Computed values

PBEsol+D3(BJ) run on Al₂Se₄Te in I4/m, No. 87, -2% strain applied along the [110] axis (remark: doubtful: the k-points may have missed a band edge, or a crossing of bands) finished: calculated minimum vertical band gap = 1.776 eV
DFT-r2SCAN run on K₄STe in R3̄m, No. 166 finished: calculated minimum vertical band gap = 2.400 eV